First-principles data

r2SCAN on r2SCAN+rVV10 geometries gives a Sb atom (in Cl2Sb; bonded to 2 Cl, and to Si of the surface) of the adsorbed product of the step Si-H* + SbCl3 → Si-SbCl2* + HCl on H-terminated Si(100)-(2×1) (one H per dimer atom) (adsorbed at an areal density of 0.85/nm²) (remark: the product may have lower forms; less sure, as electrons probably drifted into a level that the hole pulls down) a Bader atomic charge q(Sb) in the core-hole final state, hole charge counted of 0.99 e and an adsorbate's uptake of Bader electrons in response to core ionisation (overstates the charge transfer) of 0.64.
r2SCAN+rVV10 predicts that the etch step (*C)3Si• + CF4(g) → (*C)3SiF + CF3(g) (the dangling bond taking F from CF4) on 4H-SiC(0001) with a monolayer of H (one on each outermost Si atom) (0.98 nm² surface cell) (remark: on the hexagonally stacked one of this polytype's two terraces) has a newly formed Si–F bond distance in the product state of 1.61 Å.
r2SCAN ΔSCF on r2SCAN+rVV10 geometries gives a C atom (in C2H6N; bonded to 3 H and N; one of 2 alike) of the adsorbed product of the step SiMe3(NMe2) → SiMe3* + NMe2* on bare Au(111) surface (adsorbed at an areal density of 0.86/nm²) (remark: not checked against measurements; the real surface's full reconstruction is left out; the product may have lower forms) a core-level C 1s binding-energy shift (relative to C bonded to 3 H and N in gaseous SiMe3(NMe2), after adding the adsorbate-free surface's work function) of -1.27 eV, an initial-state C 1s CLS (ref.: C bonded to 3 H and N in gas-phase DMATMS, work function Φ of the adsorbate-free surface added) of 1.15 eV and a relaxation contribution to the C 1s XPS chemical shift (referenced to C with 3 H and one N as bonded neighbors in TMSDMA vapor, work function of the surface before adsorption added) of -2.42 eV.
PBEsol ΔSCF on HSE06 geometries predicts that an In atom (bonded to 5 O at 2.06 to 2.34 Å; 5.3 Å from the defect's centre; 7.0 Å into the amorphous In3GaZn2O8 from the other interface) at an O vacancy with added N (charge +4; spin moment 1 μB; 6.9 Å into the amorphous In3GaZn2O8 from the interface) in a stack of amorphous Al2O3/amorphous In3GaZn2O8 heterostructure (remark: atoms' shifts narrowly missed their lab check; one small model of the interface; the mean of any spin-split line; includes a wider rearrangement of the stack; an unsure alignment; atoms move off their sites) has an EB(In 3d, with defect) − EB(In 3d, same atom without defect) of 0.77 eV.
binary-encounter-Bethe (BEB) theory on G0W0 levels//ωB97X-D3(BJ) predicts that gaseous PF2Br (name: bromodifluorophosphine) (remark: not checked against measurements) has a total cross section for ionization by electron impact at 100 eV of 8.84 Å², a total cross section for ionization by electron impact at 200 eV of 7.28 Å², a total cross section for ionization by electron impact at 500 eV of 4.43 Å² and a total cross section for ionization by electron impact at 1000 eV of 2.72 Å².
HSE06 on r2SCAN geometries predicts that a Ga atom (bonded to 5 O at 1.84 to 2.17 Å) in amorphous In-Ga oxide (In:Ga = 1:2) (defect-free, quenched sample 6) (remark: such values missed their lab check; a learned potential made the glass) has a ⁷¹Ga quadrupolar coupling constant C_Q of -12.5 MHz.
rev-vdW-DF2 gives the elementary step ZrBr4(ads) + SiI3(ads) → ZrBr3(ads) + SiBrI3(ads) on Si-terminated ZrSi2(021) (c < a < b axis setting) (remark: this method missed its lab check; only an estimate, as no saddle converged; the top lies below the separated reactants or products) a transition-state energy relative to the separately adsorbed reactants of 0.33 eV.
PBE0-D3(BJ) on r2SCAN+rVV10 geometries gives the reaction P-O + CH3OH → P-OCH3 + H-O of one molecule with one P-O bond in BPSG with an atomic ratio B:P:Si = 3:2:14 (modeled as Si28B6P4O75) (one representative 1.57 Å P–O bond in a 163° P–O–Si linkage, with 4 O ligands on the attacked P and 1 P and 1 Si on the leaving O) (remark: not checked against measurements; the glass is a bond-switching model) an energy of the pre-reaction complex relative to the gas-phase molecule and the bare glass of -0.56 eV.
LC-ωPBE-D3(BJ)/SMD//B3LYP-D4 gives the aqueous cleavage of the Ge-O bond of GeH(GeH3)2-OH (a cluster model of germanium) by F⁻ (extra explicit waters: 3, etchant: 1 M, mechanism: associative) (remark: this method missed its lab check) a free energy of the adduct intermediate relative to the isolated reactants at 25 °C of 54.0 kJ mol⁻¹, a Gibbs free energy of TS2 (Ge–O bond cleavage with 2 H transfers) relative to the separated reactants at 25 °C of 90.4 kJ mol⁻¹ and a ΔGPC relative to isolated reactants (T = 25 °C) of 82.2 kJ mol⁻¹.
HSE06 on r2SCAN geometries gives substitutional N on the S site at the S-core 30° Shockley partial in ZnS (F-43m) (Burgers vector 1/6⟨112⟩, line along ⟨110⟩, glide plane (111), core structure: glide set, unreconstructed, one defect per 15.2 Å of line) (remark: not checked against measurements; includes the potential of a charged line, which depends on the cell) a Fermi level above the bulk VBM at which the defect at the core changes between charge states +1 and 0 of 1.94 eV and a Fermi level above the bulk VBM at which the defect at the core changes between charge states 0 and -1 of 2.01 eV.
optB88-vdW//rev-vdW-DF2 gives the reaction Al(C2H5)3* → Al(C2H5)2* + C2H5* on Al/Sc-terminated Al3Sc(111) precovered with 2.5 (MeCp) per nm² (2.03 nm² cell) (remark: the same calculation in rev-vdW-DF2 missed its lab check on clean surfaces' barriers; the layer rearranges into a higher form than its reference, and a lower one may exist; may include a further rebuilding of the surface; it binds differently on the clean surface; the clean surface's cell may differ in width) a coverage-induced shift of the transition-state energy from its clean-surface value, both relative to the gas phase of 1.40 eV.
r2SCAN+rVV10 predicts that Ti single atom + V_Te(top) in free-standing 1H-MoTe2 monolayer (at the site where it settles coming from above) has a Ti Bader charge of 1.06 e, an atomic moment of titanium by Hirshfeld analysis of 0.00 μ_B, a M_tot of 0.0 μ_B and a shortest Ti-Mo distance of 2.59 Å.
rev-vdW-DF2 gives the I adatom on Ir(111) at an initial EtCp coverage of 1.9 nm⁻² (surface cell area 1.61 nm²) (remark: this method missed its lab check on clean surfaces) a surface binding energy of the adsorbate, Eb (negative if bound) of -2.88 eV.
RPBE at r2SCAN's lattice gives a Zn_{Ga}-Si_{Ga} pair in GaP (charge 0, Cs symmetry, local vibrational mode: the 2nd highest of 3) a harmonic mode frequency ω (64-site supercell, Brillouin zone sampled at one point) of 454 cm⁻¹.
r2SCAN ΔSCF on r2SCAN+rVV10 geometries predicts that a Cl atom (bonded to Cl) of intact adsorbed Cl2 on hydroxylated wz-ZnO(0001) (5.6 μ-OH nm⁻²) (adsorbed at an areal density of 0.92/nm²) (remark: not checked against measurements; the slab has an unscreened polarization field; partly dissociated, with a bond stretched by over 18%; at best metastable, as a reacted form is lower; a bond of the surface opens; less sure, as electrons probably drifted into a level that the hole pulls down) has a Cl 2p3/2 BE shift (reference: Cl attached to Cl in Cl2 vapor) of -6.08 eV and a final-state part of ΔBE(Cl 2p3/2) vs. Cl bonded to Cl in Cl2(g) of -2.90 eV.
DD-PBE0 on HSE06 geometries gives a V_{O}-Sr_{Hf} pair in monoclinic HfO2 (charge +1, spin 1/2, on the O site with 3 Hf at a mean 2.08 Å, about C1 symmetry, nucleus: Sr with 7 O at 2.29 to 3.08 Å, part of the defect, 2.34 Å from the atom with the most spin) (remark: this charge is never the stable one; the isotropic part lacks core polarization) an isotropic ⁸⁷Sr hyperfine coupling constant of -8.80 MHz and a dipolar hyperfine coupling constant T of ⁸⁷Sr (A∥ = a_iso + 2T) of -4.10 MHz.
non-spin-polarized r2SCAN+rVV10//rev-vdW-DF2 gives the reaction SiF4* → SiF3* + F* on NiSi(010) (remark: the same calculation in rev-vdW-DF2 missed its lab check; these minima needn't be the lowest) an Ea (forward, from the last local minimum before the TS) of 0.690 eV and a reverse reaction barrier, Eb,rev, from the minimum reached by downhill relaxation from the TS to the product side of 1.625 eV.
r2SCAN predicts that Zn_{C} in Ti3SiC2 (P6_3/mmc) has a net Bader charge of zinc of -1.00 e, a Zn site moment, m(Zn) of 0 μ_B, a relaxation volume ΔV_rel of 12.9 Å³ and a minimum Zn-Ti distance of 2.31 Å.
RPBE on rescaled rev-vdW-DF2 geometries predicts that the H_Si defect 2.6 Å beneath the Si/Ti-terminated (0001) surface of Ti5Si3 (H at the side of the vacancy, vacancy formation included) (remark: the same calculation in rev-vdW-DF2 missed its lab check on pure metals) has an E_sub(H_Si), references ½ H2 gas and solid Si of 2.65 eV and a seg. energy (ref. like site at depth 5.1 Å, negative favors this site) of -0.35 eV.
ωB97M-V/SMD//B3LYP-D4 with no outer waters predicts that the aqueous conversion of [Zr(HPO4)(OH)(H2O)4]⁺ (pentagonal bipyramidal, singlet, ligand bound by 2 phosphoryl O, protonated at phosphoryl O) to [Zr(H2PO4)(OH)2(H2O)4]⁺ (pentagonal bipyramidal, singlet, ligand bound by 1 phosphoryl O, protonated at phosphoryl O ×2) (balanced by liquid water; ligand, in any protonation state: phosphate) (remark: not checked against measurements) has a Gibbs energy change under standard-state conditions at 25 °C of 14.1 kJ mol⁻¹.
r2SCAN+rVV10 gives tris(silyl)amine on bare GaAs(110) (molecular adsorption, coverage 0.74 nm⁻²) (remark: this method missed its lab check) an adsorption energy, negative when adsorption is favourable of -0.80 eV.
r2SCAN predicts that a N_{O}-Al_{Ti} pair in anatase (TiO2) (charge +4, C1 symmetry, local vibrational mode: the 2nd highest of 4, an asymmetric O-N-O stretch) (remark: the structure may be metastable in r2SCAN) has a fractional contribution of the defect's nitrogen atom to the kinetic energy of the mode of 0.62, a mode kinetic energy fraction on O at 1.27 Å from the defect's N of 0.24, a mode kinetic energy fraction on O at 1.26 Å from the defect's N of 0.12 and an angle of the mode eigenvector to the crystallographic c axis at the defect's nitrogen atom of 88 deg.
binary-encounter-Bethe (BEB) theory on G0W0 levels//ωB97X-D3(BJ) predicts that gaseous AsCl2Br (name: bromodichloroarsine) (remark: not checked against measurements) has an electron energy at the ionization cross section maximum of 64 eV.
HSE06 ΔSCF on r2SCAN+rVV10 geometries gives a C atom (in C12H29N3Ta; bonded to 2 H, N and C; one of 4 alike) of reacted Ta(NtBu)(NEt2)3 (split into C12H29N3Ta (on O and Zr) and C4H10N (on Zr)) on clean (-111)-oriented monoclinic ZrO2 surface (adsorbed at an areal density of 0.56/nm²) (remark: not checked against measurements; other products may be lower) a core-level C 1s binding-energy shift (relative to C bonded to 2 H, N and C in gaseous Ta(NtBu)(NEt2)3, a mean over 6 such atoms) of 0.37 eV.
rev-vdW-DF2//r2SCAN+rVV10 gives the ligand transfer F* + AlCl(CH3)2 → CH3* + AlFCl(CH3), which hands CH3 to a top Zn atom (originally bonded to 5 F; already with 1 CH3 in place of as many F) on ZnF2(110) slab (1.65 nm² surface cell) (remark: r2SCAN+rVV10 missed its lab check on barriers; a higher saddle may lie on the way; a lower path may exist; other bonds change too; the barrier may be largely the molecule's release from another site; the ligand ends on another atom) an effective activation energy Ea,eff (largest uphill climb from any state to a later one, desorption included) of 2.01 eV.
r2SCAN+rVV10 predicts that antipolar orthorhombic (Pbca) ZrO2 with uncompensated vacancies on 1.56% of the O sites (clamped to the polar phase's (111) plane at -2% biaxial strain, in its own lowest orientation, Zr32O63 cell) (remark: not checked against measurements) has a computed band gap (counting any defect levels) of 1.76 eV.
r2SCAN predicts that an O atom (bonded to 3 In and 1 Ga; 3.27 Å from the defect) at an O vacancy holding one H (charge -1; as H on metal; the missing O was bonded to 4 In; nearest metals In at 1.7 Å, In at 2.3 Å, In at 2.4 Å, In at 2.7 Å and In at 3.2 Å) in a-In-Ga-O (cation ratio In:Ga = 3:1) (remark: not checked against measurements; a learned potential made the glass; it may ionize in a larger cell; metals trap two of the electrons, and in HSE06 such forms are almost never as stable as charge +1; without the cell's charged background, about 0.2 eV higher per unit of positive charge; with the core hole its sign may differ) has an O 1s binding energy shift in the initial-state approximation, relative to the O mean in the pristine film of -0.26 eV and an initial-state oxygen 1s core-electron binding energy minus that of the same atom without the defect of -0.04 eV.
ωB97X-D3(BJ) gives the transition state of the gas-phase protolysis TaH2(NH2)Cp2 + NH3 → TaH(NH2)2Cp2 + H2 (singlet pathway) a r(Ta–H) for the bond being broken of 2.01 Å, a Mayer bond order of the scissile tantalum–hydrogen bond of 0.42, a r(H–N) for the bond being broken of 1.51 Å, a Mayer bond order of the scissile hydrogen–nitrogen bond of 0.20, a length of the forming Ta–N bond of 2.16 Å and a MBO of the forming Ta–N bond of 0.77.
DD-r2SCAN + one-dimensional multiphonon theory with HSE06 coupling predicts that P_{N} in AlN (net magnetization 1 μB (q = +1), 0 μB (q = 0)) (remark: from an extrapolated curve; depends on where the coupling is taken; such values missed their lab check badly, and real capture can be far faster) has a hole capture cross section by direct multiphonon emission at 300 K for the defect in charge state 0 of 1.8e-15 cm².
HSE06 predicts that N-on-O substitutional defect near the amorphous HfO2/amorphous InGa3Zn2O8 heterointerface (0.6 Å deep in a-InGa3Zn2O8, measured from interface 1) (remark: one site in one model; a metastable level; the glass itself may hold the carrier; includes a wider rearrangement of the stack; an unsure charge correction; this method missed its lab check) has an ε(+5/+4) − E_VBM, a-InGa3Zn2O8 of 2.67 eV.
HSE06 predicts that a N_{O}-B_{Mg} pair in MgO (charge -1, spin 1/2, about Cs symmetry, nucleus: N with 1 B at 1.42 Å and 5 Mg at 2.09 to 2.21 Å, part of the defect, 1.42 Å from the atom with the most spin) (remark: this charge is never the stable one) has an isotropic hyperfine parameter A_iso of ¹⁴N of 23.1 MHz, a nitrogen-14 anisotropic hyperfine parameter (A∥ − a)/2 of 3.18 MHz, a CQ(¹⁴N) of -1.01 MHz, an asymmetry parameter η of 0.08, a net unpaired spin inside the atomic Voronoi polyhedron of 0.046 electrons and a PAW-sphere s spin population of the atom of 0.007 electrons.
DD-PBE0 on HSE06 geometries predicts that a La_{Al}-C_{O} pair in corundum (Al2O3) (charge +1, spin 1/2, about C1 symmetry, nucleus: Al with 5 O at 1.83 to 1.98 Å and 1 C at 2.26 Å, 2.26 Å from the atom with the most spin) (remark: this charge is never the stable one; the isotropic part lacks core polarization) has an isotropic component of the aluminum-27 hyperfine interaction of 67.5 MHz and a ²⁷Al dipolar hyperfine coupling b (A∥ = a_iso + 2b) of 8.20 MHz.